Simulation summary

## polar orthorhombic HfO$_{2}$ [No. 29], Ta$_{\mathrm{Hf}}$-La$_{\mathrm{Hf}}$
DFT-HSE06 results
binding energy for E$_{F}$ at midgap (energy released on pairing): 0.32 eV
binding energy for neutral defects (energy released on pairing): 4.23 eV